Computed values

With HSE06 ΔSCF on r2SCAN+rVV10 geometries, we obtain for a C atom (in C4H11OSi; bonded to 2 H, O and C) of the adsorbed product of the step O-H* + SiMe3(OEt) → O-SiMe2(OEt)* + CH4 on hydroxylated α-cristobalite SiO2(101) (single silanols, 4.9 OH/nm²) (adsorption density 0.61 nm⁻²) (remark: its lab check passed, but had no case like this; the product may have lower forms) a binding energy Eb of the carbon 1s level with respect to the vacuum level of the surface without adsorbates (calibrated to one measured line) of 292.71 eV.